Relaxed structures from a DFT study of one CO2 molecule in amorphous As2Se3

They can include metastable forms, forms that only their symmetry keeps from distorting, and reference structures, such as a clean host or a free molecule. Many lattices were held, and may come from another functional. Learned potentials proposed many of the starting structures, and made any amorphous part.

A cell of the film with one added CO2 (42 As, 1 C, 2 O and 63 Se atoms), relaxed in r2SCAN+rVV10:
108
Lattice="14.9012 -0.2211 -0.0206 -0.2177 14.3998 -0.0265 -0.032 -0.0269 14.0221" pbc="T T T"
As 11.024 9.77 0.146
Se 1.766 11.972 0.141
As 5.708 6.13 0.427
As 12.412 3.524 0.534
As 4.643 1.22 0.677
As 2.098 4.15 0.857
As 1.136 0.531 1.002
As 9.396 5.341 1.248
Se 1.3 6.413 1.38
Se 13.614 11.933 1.744
Se 6.349 10.707 1.843
Se 0.586 2.743 2.058
Se 4.133 3.733 2.216
Se 8.33 2.488 2.345
Se 9.534 7.513 2.32
As 3.991 10.46 2.356
As 8.71 12.607 2.443
Se 10.848 13.832 2.685
Se 3.462 0.032 2.751
As -0.15 10.269 2.818
As 7.188 7.498 2.863
As 6.672 0.919 3.028
Se 12.652 8.928 3.093
As 10.512 2.748 3.419
As 13.257 6.588 3.44
Se 4.088 8.279 3.404
Se 0.759 6.898 3.621
Se 9.335 10.666 3.785
As 3.396 2.098 3.927
As 7.105 9.766 3.931
Se 14.73 0.124 4.199
Se 7.449 13.545 4.248
Se 13.544 3.497 4.391
Se 3.804 11.5 4.537
Se 10.817 0.688 4.676
Se 5.619 1.946 4.936
As 7.322 6.023 4.926
As 13.172 12.632 4.914
Se 0.155 11.335 4.97
Se 10.017 4.261 5.207
As 4.203 9.362 5.609
Se 5.049 6.248 5.663
As 13.783 1.57 5.824
Se 12.822 6.705 5.804
As 12.271 4.418 6.184
Se 8.601 7.703 6.181
Se 1.92 9.054 6.367
Se 11.828 9.869 6.577
Se 1.1 2.331 6.791
Se 1.955 5.475 7.023
Se 2.364 13.49 6.96
As 8.532 1.034 7.14
As 4.928 4.211 7.052
Se 13.144 13.231 7.267
Se 7.293 4.021 7.538
Se 5.689 11.86 7.493
Se 9.129 13.154 7.471
As 13.576 10.89 7.908
As 7.152 8.268 8.024
Se 10.363 2.22 8.155
O 10.533 5.709 8.157
As 0.409 4.096 8.271
As 2.17 7.577 8.261
As 1.249 0.136 8.688
As 10.905 9.097 8.664
Se 8.639 10.034 8.744
As 3.906 12.843 8.698
Se -0.138 7.852 8.898
Se 6.966 0.803 8.99
As 7.352 12.857 9.034
Se 4.538 5.069 9.265
C 10.728 5.859 9.3
As 2.62 10.881 9.509
Se 3.016 1.602 9.576
As 6.845 4.709 9.847
Se 12.146 10.76 9.883
Se 7.768 6.949 9.96
As 10.751 0.868 10.121
Se 13.153 1.139 10.083
Se 0.882 12.393 10.206
Se 1.46 3.199 10.293
O 10.957 5.991 10.438
As 12.829 3.443 10.782
As 0.418 8.778 11.092
Se 4.09 10.839 11.466
As 10.472 2.914 11.567
As 4.094 7.513 11.685
As 9.306 12.057 11.773
Se 13.279 7.587 11.86
As 6.422 -0.056 11.992
Se 1.746 6.965 11.985
Se 9.953 8.79 12.226
Se 4.606 5.246 12.386
As 3.009 12.866 12.357
Se 8.098 10.15 12.695
Se 6.211 2.132 12.772
Se 14.047 3.626 12.824
Se 8.353 13.932 12.97
Se 14.238 -0.053 13.29
Se 2.595 1.392 13.344
Se 7.819 5.663 13.445
As 14.295 11.976 13.406
Se 11.126 12.106 13.395
Se 10.968 1.809 13.616
Se 11.243 5.498 13.795
Se 5.014 8.367 13.763
Se 4.971 13.181 13.871
Se 13.161 8.606 13.975

A cell of the film with one added CO2 (42 As, 1 C, 2 O and 63 Se atoms), relaxed in r2SCAN+rVV10:
108
Lattice="14.9012 -0.2211 -0.0206 -0.2177 14.3998 -0.0265 -0.032 -0.0269 14.0221" pbc="T T T"
As 10.85 9.781 0.17
Se 1.741 12.121 0.222
As 12.203 3.853 0.355
As 5.47 6.128 0.409
As 4.58 1.325 0.686
As 9.06 5.363 0.802
As 1.897 4.225 0.935
As 1.03 0.61 1.029
Se 1.123 6.492 1.513
Se 13.569 11.935 1.758
Se 6.21 10.649 1.856
Se 0.351 2.795 2.068
Se 9.408 7.42 2.073
Se 3.95 3.845 2.284
Se 8.462 2.407 2.36
As 8.618 12.587 2.428
As 3.87 10.412 2.48
Se 3.433 0.103 2.72
As 7.095 7.456 2.738
Se 10.804 13.703 2.713
As 14.708 10.043 2.787
As 6.673 0.981 3.019
Se 12.584 8.953 3.069
As 10.674 2.54 3.437
Se 3.997 8.238 3.534
As 13.162 6.632 3.567
Se 9.246 10.632 3.735
Se 0.654 6.963 3.774
As 7.046 9.675 3.9
As 3.338 2.14 3.953
Se 7.354 13.542 4.229
Se 14.82 0.18 4.285
Se 13.598 3.531 4.585
As 7.365 5.893 4.695
Se 3.864 11.469 4.663
Se 10.86 0.503 4.759
Se 5.577 2.015 4.916
Se 0.245 11.369 4.916
Se 10.099 4.253 5.006
As 13.267 12.688 4.987
Se 5.202 6.196 5.674
As 4.26 9.331 5.728
Se 8.878 7.496 5.804
Se 12.76 6.74 5.944
As 13.905 1.587 5.968
As 12.175 4.45 6.278
Se 12.208 9.884 6.528
Se 1.982 9.153 6.579
Se 1.238 2.379 6.881
As 8.561 0.791 7.107
Se 2.111 5.562 7.14
Se 2.409 13.51 7.063
Se 7.449 3.701 7.248
As 5.083 4.241 7.174
Se 13.3 13.267 7.352
Se 5.694 11.875 7.485
Se 9.174 12.922 7.501
Se 10.407 2.068 8.005
As 7.872 7.642 7.965
As 13.835 10.952 7.967
As 0.563 4.162 8.348
As 2.113 7.624 8.444
As 11.295 8.971 8.579
Se 8.981 9.692 8.573
As 1.361 0.246 8.779
As 3.932 12.791 8.784
Se 14.649 7.548 8.869
O 4.921 8.951 9.027
Se 7.085 0.654 9.051
As 7.391 12.695 9.073
Se 5.261 5.231 9.358
Se 9.098 6.186 9.44
As 7.521 4.345 9.591
Se 3.172 1.671 9.656
As 2.565 10.894 9.669
Se 13.307 1.493 9.949
C 5.66 8.595 9.863
Se 12.334 10.73 9.866
As 10.982 0.845 10.016
Se 0.915 12.511 10.333
Se 1.664 3.32 10.366
As 12.728 3.74 10.698
O 6.41 8.257 10.694
As 0.052 8.766 11.096
As 10.424 2.886 11.402
Se 4.031 10.9 11.637
Se 12.874 7.582 11.785
As 9.319 12.182 11.797
As 3.556 7.41 11.886
As 6.416 0.035 12.015
Se 1.228 6.955 12.205
Se 9.778 8.922 12.2
As 3.001 12.978 12.427
Se 4.113 5.178 12.577
Se 6.141 2.234 12.712
Se 7.984 10.365 12.68
Se 13.933 3.809 12.764
Se 8.38 14.088 12.953
Se 7.463 5.963 13.12
Se 14.141 -0.029 13.318
Se 10.862 5.565 13.292
Se 2.506 1.493 13.388
As 14.281 12.01 13.434
Se 10.928 1.951 13.537
Se 11.097 12.131 13.463
Se 4.614 8.335 13.881
Se 12.918 8.513 13.964
Se 4.971 13.316 13.953

A cell of the film with one added CO2 (42 As, 1 C, 2 O and 63 Se atoms), relaxed in r2SCAN+rVV10:
108
Lattice="14.9012 -0.2211 -0.0206 -0.2177 14.3998 -0.0265 -0.032 -0.0269 14.0221" pbc="T T T"
Se 13.086 8.673 -0.009
Se 5.152 13.759 0.181
As 12.415 3.913 0.304
As 11.089 10.068 0.284
As 4.682 1.792 0.595
As 8.899 5.413 0.655
Se 2.044 12.5 0.816
As 1.689 4.546 0.929
Se 5.692 10.114 1.248
As 1.191 0.947 1.375
Se 8.992 1.991 1.62
Se 0.729 6.695 1.643
Se 3.953 4.507 1.928
Se 9.316 7.446 1.925
As 3.399 9.657 2.004
As 8.407 12.659 2.029
Se 13.648 11.877 2.054
Se 0.375 3.107 2.299
As 6.886 1.363 2.522
Se 10.725 13.357 2.578
As 7.109 7.233 2.848
Se 3.739 0.899 2.925
As 10.912 2.233 3.127
As 14.559 9.889 3.137
Se 12.349 8.977 3.291
As 6.611 9.622 3.427
Se 8.777 10.667 3.352
Se 3.801 7.773 3.511
As 12.777 6.595 3.616
Se 7.153 13.723 3.74
As 3.905 3.073 3.893
Se 3.282 11.127 3.923
Se 0.267 6.85 3.954
Se 6.364 3.122 4.09
Se 9.849 3.965 4.356
Se 14.717 0.175 4.461
Se 10.7 0.253 4.541
Se 13.379 3.487 4.905
As 7.67 6.358 5.128
As 13.114 12.693 5.109
Se -0.002 11.283 5.268
As 4.05 9.33 5.372
Se 5.346 6.101 5.763
Se 12.058 6.604 5.92
O 5.06 13.592 5.862
C 4.806 0.231 6.137
As 11.494 4.287 6.147
As 13.861 1.527 6.239
Se 8.286 8.429 6.181
O 4.351 1.283 6.372
Se 1.9 9.097 6.532
Se 1.251 2.271 6.904
Se 11.981 9.736 6.851
As 8.555 0.48 7.099
Se 7.628 3.442 7.179
As 5.301 4.129 7.243
Se 2.361 5.471 7.239
Se 2.273 12.999 7.446
Se 9.06 12.573 7.46
Se 13.089 13.194 7.493
Se 10.347 1.773 8.127
As 13.688 10.893 8.081
Se 5.544 11.081 8.08
As 0.745 4.078 8.392
As 2.402 7.641 8.387
As 7.727 7.756 8.437
Se 6.875 0.318 8.85
As 11.199 8.969 9.012
As 1.384 -0.023 9.072
Se 9.361 6.097 9.057
As 7.385 12.391 9.135
As 3.969 12.515 9.12
Se 0.103 7.493 9.156
Se 8.876 9.695 9.296
Se 5.652 5.08 9.412
As 7.89 4.17 9.469
Se 3.228 1.43 9.787
Se 13.401 1.409 10.021
As 11.113 0.652 10.142
Se 12.339 10.762 10.127
As 2.627 10.838 10.309
Se 1.781 3.164 10.419
As 12.701 3.672 10.588
Se 0.934 12.5 10.781
As 0.114 8.89 11.141
As 3.18 6.641 11.175
Se 5.186 8.023 11.381
As 10.522 2.696 11.504
As 9.384 12.198 11.752
Se 13.006 7.586 11.927
As 6.404 0.068 11.974
Se 4.135 11.062 12.212
Se 6.119 2.335 12.374
Se 9.888 9.005 12.506
Se 14.003 4.103 12.559
Se 8.701 -0.143 12.705
Se 7.681 6.127 12.668
Se 1.669 7.749 12.666
Se 4.046 5.085 12.793
As 3.139 13.195 12.827
Se 8.086 10.461 12.88
Se 10.855 5.477 13.296
Se 11.244 12.318 13.328
Se 2.453 1.733 13.517
Se 11.433 1.826 13.523
As 5.57 6.89 13.491
Se 14.238 -0.015 13.816
As 14.661 12.08 13.895

A cell of the film with one added CO2 (42 As, 1 C, 2 O and 63 Se atoms), relaxed in r2SCAN+rVV10:
108
Lattice="14.9012 -0.2211 -0.0206 -0.2177 14.3998 -0.0265 -0.032 -0.0269 14.0221" pbc="T T T"
Se 12.956 8.479 0.009
Se 4.985 13.569 0.028
As 10.868 9.728 0.245
Se 1.729 12.335 0.482
As 4.519 1.573 0.636
As 1.701 4.442 0.87
As 0.976 0.843 1.218
Se 8.796 7.492 1.208
Se 1.055 6.702 1.628
Se 6.043 10.754 1.797
Se 13.549 11.777 1.908
Se 3.865 4.153 2.027
Se 0.203 3.037 2.099
Se 8.86 2.449 2.161
O 10.804 5.153 2.198
As 8.566 12.57 2.226
Se 10.8 13.594 2.562
As 6.872 1.249 2.665
As 6.869 7.335 2.65
Se 3.616 0.476 2.78
As -0.013 10.176 2.858
As 3.875 10.851 2.911
C 10.629 6.019 2.967
Se 12.813 8.831 3.223
As 10.892 2.446 3.53
Se 9.194 10.618 3.519
Se 3.918 8.548 3.671
As 7.002 9.622 3.715
O 10.513 6.87 3.76
As 3.608 2.59 3.903
As 13.48 6.563 3.878
Se 7.266 13.725 3.926
Se 0.95 6.999 3.972
Se 0.107 0.429 4.351
Se 5.971 2.64 4.433
Se 10.933 0.306 4.678
Se 13.672 3.532 4.785
As 7.475 6.014 4.774
As 13.502 12.647 4.935
Se 0.475 11.316 4.957
Se 4.491 11.593 5.134
Se 10.122 3.906 5.272
Se 5.171 6.085 5.483
Se 8.57 7.88 5.915
As 4.511 9.298 5.926
As 14.093 1.541 6.078
Se 12.794 6.644 6.206
As 12.216 4.336 6.502
Se 12.261 9.842 6.572
As 8.515 0.699 6.792
Se 2.236 9.272 6.833
Se 1.416 2.39 6.918
Se 8.931 12.751 7.06
As 5.122 4.301 7.218
Se 2.206 5.653 7.232
Se 7.44 3.663 7.297
Se 13.364 13.239 7.291
Se 2.533 13.363 7.25
Se 10.461 1.731 7.866
As 13.899 10.954 7.966
As 7.752 7.838 8.187
Se 5.638 11.247 8.245
As 0.697 4.152 8.385
As 2.257 7.655 8.618
Se 6.968 0.526 8.687
As 11.336 9.018 8.653
Se 9.037 9.8 8.769
As 1.453 0.192 8.886
Se -0.119 7.885 8.99
As 7.551 12.673 8.999
As 3.972 12.701 9.092
Se 9.188 6.241 9.248
Se 5.385 5.526 9.276
As 7.533 4.466 9.633
Se 3.26 1.601 9.779
As 10.438 0.434 9.916
Se 12.395 10.807 9.879
As 2.52 10.921 9.982
As 12.698 2.702 10.221
Se 12.78 0.26 10.448
Se 1.707 3.234 10.414
Se 0.85 12.588 10.5
As 10.313 2.679 11.014
As 0.087 8.911 11.19
Se 12.925 7.634 11.812
As 3.549 7.414 11.894
As 9.313 12.148 11.912
As 6.417 0.094 12.019
Se 3.946 10.929 11.966
Se 13.793 3.72 12.088
Se 7.282 6.242 12.194
Se 9.891 8.989 12.167
Se 1.222 7.086 12.308
Se 6.168 2.332 12.518
Se 3.874 5.092 12.503
Se 7.971 10.263 12.636
As 2.973 13.075 12.617
Se 10.735 5.614 12.656
Se 8.359 14.088 13.02
Se 10.761 2.053 13.286
Se 2.362 1.617 13.433
Se 11.046 12.096 13.644
As 14.311 12.137 13.638
Se 13.997 0.092 13.705
As 12.122 3.944 13.802
As 8.702 5.374 13.921
As 5.594 5.947 13.958
Se 4.604 8.133 13.972

A cell of the film with one added CO2 (42 As, 1 C, 2 O and 63 Se atoms), relaxed in r2SCAN+rVV10:
108
Lattice="14.9012 -0.2211 -0.0206 -0.2177 14.3998 -0.0265 -0.032 -0.0269 14.0221" pbc="T T T"
Se 4.479 8.305 0.067
Se 4.763 13.579 0.097
As 8.752 5.378 0.16
O 13.837 5.489 0.241
As 5.531 6.15 0.235
As 10.764 9.73 0.178
As 4.413 1.594 0.725
Se 1.49 12.357 0.685
C 12.988 5.591 1.038
As 1.784 4.585 1.223
As 0.879 0.941 1.373
O 12.145 5.664 1.843
Se 9.374 7.129 1.801
Se 6.176 10.806 1.826
Se 13.22 11.665 2.009
Se 1.213 6.838 2.058
As 8.641 12.676 2.097
Se 8.871 2.708 2.198
Se 3.959 4.144 2.303
Se 0.267 3.14 2.376
Se 10.784 13.866 2.358
As 7.141 7.486 2.611
As 6.903 1.455 2.675
Se 3.559 0.469 2.854
As 14.665 9.912 2.935
As 3.981 10.85 2.891
Se 12.633 8.718 3.369
As 10.949 2.676 3.506
Se 9.351 10.809 3.494
Se 4.074 8.578 3.715
As 7.203 9.745 3.746
Se 7.264 13.821 3.751
As 3.626 2.525 4.092
As 13.457 6.6 4.248
Se 0.939 7.255 4.358
Se 10.935 0.446 4.54
Se 0.073 0.455 4.492
Se 5.967 2.463 4.693
As 7.439 6.036 4.662
Se 13.603 3.599 4.961
Se 0.317 11.316 5.021
As 13.389 12.691 4.996
Se 10.11 4.191 5.148
Se 4.457 11.683 5.117
Se 5.224 6.233 5.587
Se 8.795 7.729 5.807
As 4.617 9.419 5.963
As 14.03 1.574 6.21
Se 12.679 6.673 6.527
As 12.046 4.348 6.628
Se 12.285 9.821 6.646
As 8.352 0.685 6.661
Se 8.597 12.69 6.83
Se 2.343 9.355 6.891
Se 1.35 2.443 7.042
As 5.177 4.404 7.265
Se 2.267 5.667 7.345
Se 2.35 13.404 7.342
Se 13.233 13.252 7.359
Se 7.514 3.779 7.458
Se 10.468 1.48 7.602
As 7.768 7.85 7.993
As 13.839 11.002 8.076
Se 5.434 11.269 8.355
As 0.682 4.24 8.495
Se 6.889 0.572 8.63
Se 8.946 9.856 8.613
As 2.34 7.724 8.675
As 11.248 9.055 8.693
As 7.413 12.693 8.905
As 1.291 0.246 8.986
Se -0.04 7.917 9.008
As 3.8 12.773 9.178
Se 5.301 5.586 9.35
Se 9.088 6.416 9.406
As 10.295 0.176 9.649
As 7.491 4.609 9.753
Se 3.131 1.589 9.918
Se 12.286 10.83 9.948
As 12.546 2.408 10.111
As 2.347 10.995 10.07
Se 12.556 -0.012 10.457
Se 1.657 3.302 10.529
Se 0.652 12.63 10.581
As 10.087 2.441 10.656
As 0.068 8.88 11.241
Se 12.892 7.592 11.802
As 9.073 11.945 11.784
As 6.08 0.03 11.992
Se 13.481 3.392 12.042
As 3.5 7.436 12.009
Se 9.858 8.832 12.137
Se 3.705 10.991 12.1
Se 1.174 7.067 12.394
Se 6.051 2.262 12.539
Se 7.861 10.003 12.583
Se 3.92 5.155 12.659
Se 10.604 5.379 12.693
Se 7.291 6.511 12.662
As 2.689 13.101 12.788
Se 10.238 1.726 12.934
Se 8.012 13.803 12.912
Se 10.851 12.08 13.471
Se 2.228 1.737 13.578
As 11.686 3.403 13.658
As 14.086 12.224 13.81
Se 13.846 0.199 13.889
Se 12.893 8.606 13.93

A cell of the film with one added CO2 (42 As, 1 C, 2 O and 63 Se atoms), relaxed in r2SCAN+rVV10:
108
Lattice="14.4986 0.0658 0.3982 0.066 14.5726 -0.5141 0.3982 -0.5143 14.3585" pbc="T T T"
Se 4.444 5.569 0.224
As 11.857 3.527 0.392
Se 7.606 3.298 0.534
Se 8.576 13.639 0.543
As 1.008 13.928 0.561
Se 12.462 7.053 0.899
As 0.062 5.893 0.957
Se 3.288 14.116 1.306
As 8.879 8.641 1.393
Se 0.365 11.742 1.485
Se 10.899 1.647 1.57
Se 2.704 3.32 1.581
Se 13.839 3.652 1.761
Se 3.963 10.35 1.837
Se 10.172 10.58 1.821
As 4.94 4.17 2.087
As 7.07 12.886 2.256
As 8.867 2.534 2.497
As 3.512 8.083 2.649
As 9.661 4.913 2.693
Se 1.154 8.575 2.766
Se 6.877 8.575 2.888
Se 5.966 0.444 3.219
Se 0.184 6.494 3.293
Se 11.573 13.279 3.308
As 5.426 10.541 3.723
Se 10.218 7.93 3.836
As 2.187 3.722 3.928
Se 7.594 5.264 3.884
As 13.86 12.671 3.906
As 2.238 -0.064 3.965
Se 4.08 5.209 4.168
Se 8.27 13.078 4.353
Se 11.241 4.666 4.48
Se 13.649 1.797 4.687
As 8.113 7.527 4.745
Se 3.647 12.989 4.729
As 11.242 2.289 4.849
Se 4.268 8.791 4.9
Se 13.147 10.575 4.853
Se 3.357 1.814 4.965
As 10.957 11.644 5.01
As 1.745 11.703 5.525
As 6.559 0.136 5.622
Se 7.73 2.227 5.756
Se 7.659 10.426 6.482
Se 11.204 13.307 6.787
As 2.151 4.356 7.006
Se 2.516 6.717 6.962
Se 0.735 13.339 7.027
As 13.829 2.1 7.072
As 6.026 11.986 7.225
Se 11.467 2.521 7.272
Se 14.25 4.479 7.361
Se 11.048 6.692 7.384
Se 2.955 10.714 7.365
Se 14.149 8.721 7.712
Se 8.1 4.853 7.759
Se 10.789 9.95 7.936
Se 7.584 13.737 7.976
As 8.117 2.462 8.136
Se 3.802 -0.074 8.338
As 7.818 8.934 8.428
As 12.117 11.882 8.502
As 0.896 7.141 8.693
As 2.394 12.741 8.682
Se 5.422 8.682 8.82
As 12.126 8.213 8.931
Se 5.925 2.498 9.124
As 10.063 5.288 9.073
Se 2.696 4.041 9.365
As 5.564 10.958 9.538
O 12.83 0.752 9.723
As 5.726 0.189 9.812
C 11.782 1.155 10.058
Se 2.197 8.609 10.101
Se 7.863 10.626 10.144
As 0.74 3.04 10.244
O 10.75 1.588 10.393
Se 10.988 12.704 10.479
Se 9.176 7.028 10.57
Se 14.232 10.915 10.744
Se 1.552 0.827 10.916
Se 4.854 5.807 11.033
As 13.212 13.017 11.449
Se 8.553 3.85 11.629
As 2.803 6.889 11.716
As 4.062 13.589 11.697
Se 12.029 5.108 11.816
Se 8.238 0.299 12.195
As 6.065 7.568 12.187
Se 1.248 3.861 12.456
As 9.769 5.734 12.522
Se 11.905 8.763 12.614
Se 1.965 12.715 12.676
Se 5.921 12.471 12.779
As 13.319 6.826 12.908
Se 4.576 1.189 13.036
Se 3.983 8.534 13.03
As 13.921 10.107 13.004
Se 13.037 1.435 13.073
As 9.464 2.173 13.091
As 0.906 1.547 13.154
Se 12.953 12.21 13.714
As 6.61 0.11 14.003
Se 7.962 9.471 14.047
As 9.827 10.982 14.033
Se 6.839 6.279 14.109

A cell of the film with one added CO2 (42 As, 1 C, 2 O and 63 Se atoms), relaxed in r2SCAN+rVV10:
108
Lattice="14.4986 0.0658 0.3982 0.066 14.5726 -0.5141 0.3982 -0.5143 14.3585" pbc="T T T"
Se 4.43 5.467 0.099
As 11.833 3.482 0.439
As 1.004 13.926 0.537
Se 7.777 3.254 0.618
Se 8.548 13.623 0.592
Se 12.461 7.074 0.884
As 14.546 5.952 1.336
As 8.712 8.588 1.281
Se 3.279 14.113 1.308
Se 0.353 11.709 1.353
Se 2.654 3.267 1.514
Se 11.032 1.567 1.669
Se 4.017 10.382 1.712
Se 13.806 3.66 1.796
Se 10.076 10.47 1.792
As 4.887 4.103 1.993
As 7.028 12.874 2.291
As 3.412 8.151 2.513
As 8.975 2.396 2.591
Se 1.048 8.634 2.61
As 9.794 4.76 2.906
Se 6.831 8.452 2.927
Se 11.552 13.159 3.126
Se 5.963 0.44 3.267
Se 0.174 6.544 3.259
Se 10.331 7.839 3.729
As 5.419 10.484 3.652
As 13.839 12.614 3.784
As 2.152 3.722 3.871
As 2.223 -0.031 3.96
Se 7.682 5.209 3.95
Se 4.005 5.255 4.006
Se 8.227 12.998 4.391
As 8.287 7.496 4.729
Se 3.63 13.013 4.711
Se 11.31 4.504 4.76
Se 4.077 8.848 4.783
Se 13.144 10.537 4.781
Se 3.35 1.859 4.941
As 10.936 11.583 4.885
Se 13.649 1.643 5.084
As 11.245 2.151 5.222
As 1.726 11.753 5.516
As 6.543 0.072 5.678
Se 7.728 2.153 5.849
Se 7.506 10.289 6.524
Se 11.155 13.323 6.586
O 5.937 6.662 6.715
As 1.967 4.469 6.905
C 5.497 5.604 6.949
Se 2.356 6.829 6.904
Se 0.768 13.428 7.034
O 5.059 4.545 7.181
As 5.979 11.952 7.247
Se 2.934 10.735 7.334
As 13.839 2.175 7.425
Se 14.08 4.593 7.423
Se 10.973 6.797 7.416
Se 11.456 2.338 7.673
Se 8.334 4.662 7.808
Se 14.055 8.837 7.751
Se 7.625 13.663 7.946
Se 10.69 10.097 8.051
As 8.203 2.281 8.223
As 12.168 12.015 8.323
Se 3.872 -0.076 8.382
As 7.697 8.904 8.538
As 0.806 7.238 8.703
As 2.412 12.762 8.679
As 12.03 8.331 8.975
Se 5.301 8.763 8.998
As 10.245 5.264 9.117
Se 2.682 3.997 9.203
Se 6.071 2.397 9.334
As 5.531 11.052 9.621
As 5.81 0.073 9.869
Se 2.15 8.668 10.113
Se 11.24 13.361 10.099
As 0.735 3.103 10.206
Se 7.827 10.666 10.176
Se 9.196 6.895 10.65
Se 14.111 11.047 10.604
Se 1.548 0.888 10.866
Se 4.843 5.788 10.884
As 13.335 13.249 11.346
Se 8.847 3.662 11.639
As 2.803 6.866 11.624
As 4.066 13.589 11.697
Se 12.215 5.19 11.795
As 6.082 7.491 12.112
Se 8.27 0.189 12.248
Se 1.31 3.9 12.417
As 9.938 5.617 12.557
Se 11.92 8.828 12.605
Se 1.948 12.748 12.64
As 13.401 6.949 12.932
As 13.861 10.299 12.899
Se 5.866 12.475 12.876
Se 4.594 1.198 13.006
Se 13.019 1.541 12.977
Se 4.007 8.434 13.005
As 0.884 1.596 13.103
As 9.59 1.982 13.187
Se 12.809 12.373 13.557
As 6.597 0.112 14.031
Se 6.856 6.118 13.982
Se 7.842 9.484 14.041
As 9.747 10.97 14.045

A cell of the film with one added CO2 (42 As, 1 C, 2 O and 63 Se atoms), relaxed in r2SCAN+rVV10:
108
Lattice="14.4986 0.0658 0.3982 0.066 14.5726 -0.5141 0.3982 -0.5143 14.3585" pbc="T T T"
Se 5.752 6.903 -0.052
As 1.274 13.313 0.118
Se 8.95 13.343 0.167
As 11.193 3.603 0.291
Se 3.833 5.53 0.322
O 4.413 10.05 0.39
Se 7.121 3.538 0.533
C 5.071 10.97 0.676
Se 0.617 11.052 0.84
Se 12.548 7.181 0.966
O 5.719 11.897 0.963
As 8.893 8.557 1.382
Se 10.484 10.342 1.37
As 14.442 5.815 1.536
Se 3.171 13.761 1.543
Se 10.254 1.836 1.625
Se 2.218 3.131 1.685
Se 13.377 3.576 1.869
As 4.503 3.935 1.934
As 8.078 12.708 2.333
As 8.308 2.871 2.574
Se 12.396 13.224 2.736
As 9.27 5.173 2.757
Se 7.069 9.293 2.797
Se 6.256 14.334 2.807
As 3.615 7.953 3.114
Se 3.235 10.39 3.403
As 14.43 12.08 3.351
Se 1.223 8.129 3.453
Se 9.46 14.191 3.688
Se 10.205 8.083 3.754
Se 14.502 6.153 3.911
As 2.046 0.01 4.029
Se 7.31 5.716 3.997
As 2.062 3.536 4.103
Se 3.953 5.026 4.105
Se 11.043 4.774 4.346
As 11.277 11.895 4.436
Se 13.208 10.345 4.453
As 8.012 8.033 4.615
Se 3.585 1.75 4.7
As 10.988 2.447 4.93
Se 13.408 2.14 4.952
Se 3.294 13.194 5.068
As 7.33 0.064 5.438
Se 4.553 7.924 5.357
As 4.446 10.318 5.485
Se 7.382 2.484 5.651
As 1.358 12.153 6.051
Se 7.926 11.2 6.304
Se 11.571 13.427 6.345
Se 2.305 5.861 6.946
Se 11.194 6.67 7.149
As 13.246 1.756 7.335
Se 14.259 8.554 7.251
Se 10.951 10.037 7.346
Se 2.708 10.587 7.274
As 6.21 12.54 7.288
Se 10.953 2.468 7.395
As 1.722 3.58 7.428
Se 8.128 5.147 7.638
Se 0.743 13.817 7.773
As 8.048 9.341 7.904
As 7.964 2.763 8.017
As 12.396 11.877 7.978
Se 13.878 3.928 8.232
Se 5.626 9.039 8.308
As 0.624 6.866 8.373
Se 7.637 14.164 8.416
Se 3.928 0.284 8.477
As 12.202 8.345 8.528
As 10.147 5.419 8.916
Se 5.935 3.031 9.227
As 2.588 13.405 9.268
As 5.813 11.157 9.416
Se 2.579 3.518 9.706
Se 1.943 8.287 9.8
Se 8.123 10.722 9.878
Se 11.275 12.752 9.918
As 5.72 0.748 10.017
Se 9.442 7.323 10.297
Se 14.605 11.124 10.303
As 0.745 2.328 10.653
Se 4.624 5.863 10.985
As 13.431 13.129 11.011
As 2.318 6.436 11.348
Se 1.777 0.312 11.605
Se 8.627 4.373 11.636
As 4.546 13.58 11.724
Se 12.159 5.181 11.87
Se 8.552 0.754 12.205
Se 12.47 8.719 12.246
Se 6.668 12.586 12.326
As 10.007 6.24 12.369
As 5.211 7.662 12.488
As 14.4 10.209 12.54
Se 1.086 3.545 12.715
Se 3.092 11.846 12.801
As 13.621 6.76 12.982
Se 12.613 1.401 13.248
Se 2.883 7.915 13.166
Se 13.213 12.187 13.247
As 9.265 2.763 13.251
Se 4.84 0.968 13.551
Se 8.235 9.115 13.59
As 10.049 10.643 13.591
As 7.083 0.048 14.065
As 14.751 1.731 14.378
